1. AlB3N4 [No. 12]: optB88-vdW (remark: doubtful: it includes the strain energy of another functional's geometry) energy of formation -1.11 eV per atom
2. InBNP [Amm2]: PET-MAD-S 1.6 (machine-learned potential) (remark: doubtful: it includes the strain energy of another functional's geometry) energy of formation 0.54 eV per atom
3. HfZr5N6 (hafnium zirconium nitride) [No. 12]: PET-OMAD-S (machine-learned potential) energy of formation -1.97 eV per atom
4. CoPbH3 (cobalt lead hydride) [No. 63]: LDA (remark: doubtful: it includes the strain energy of another functional's geometry) energy of formation 0.10 eV per atom
5. RhCoAl2 [P4/mmm]: MACE-MPA-0 (machine-learned potential) energy of formation -0.83 eV per atom
6. 2H-copper(I) aluminate [No. 194]: LDA (remark: doubtful: it includes the strain energy of another functional's geometry) energy of formation -2.34 eV per atom
7. GeSSe [No. 156]: LDA energy of formation -0.23 eV per atom
8. zirconium mononitride (ZrN) [No. 194]: PET-OMat-S (machine-learned potential) energy of formation -1.67 eV per atom [experiment: ZrN (Fm-3m): formation enthalpy = -368.4 kJ/mol (298 K)]
9. EuRhTl intermetallic [No. 62]: PBE+U energy of formation -0.33 eV per atom
10. Th2AlH4 (thorium aluminum hydride) [No. 140]: MACE-MPA-0 (machine-learned potential) energy of formation -0.52 eV per atom
11. Mg3PAs [No. 25]: PET-OMat-S (machine-learned potential) energy of formation -0.58 eV per atom
12. GeSi4C5 [No. 156]: PBE energy of formation -0.13 eV per atom
13. lead metastannate (PbSnO3) [No. 99]: LDA energy of formation -1.67 eV per atom
14. TiAlSnLaO6 [No. 216]: LDA energy of formation -3.10 eV per atom
15. Mg5ZnS6 (magnesium zinc sulfide) [No. 146]: SevenNet-l3i5 (machine-learned potential) energy of formation -1.32 eV per atom
16. PtTe (platinum telluride) [No. 194]: PBEsol (remark: doubtful: it includes the strain energy of another functional's geometry) energy of formation -0.14 eV per atom
17. Pb2Ge3Si7 [No. 8]: LDA energy of formation 0.17 eV per atom
18. CuTa [Cmcm]: AM05 energy of formation 0.11 eV per atom
19. SnSSe [P3m1]: PBE+D3(BJ) energy of formation -0.45 eV per atom
20. CoCu intermetallic [No. 187]: PBE (remark: doubtful: it includes the strain energy of another functional's geometry) energy of formation 0.18 eV per atom
21. LiBiCl4 (lithium bismuth chloride) [No. 12]: PBE+D3(BJ) energy of formation -1.37 eV per atom
22. Cs4CaMn3F12 (cesium calcium manganese fluoride) [No. 166]: PBE+U energy of formation -3.19 eV per atom
23. AuAgHg6 intermetallic [No. 166]: PBE energy of formation 0.09 eV per atom
24. HCrO2 [No. 62]: r2SCAN energy of formation -1.93 eV per atom [experiment: Cr2O3(H2O) (phase not stated): formation enthalpy = -360 kcal/mol, or -1.95 eV/atom (298 K)]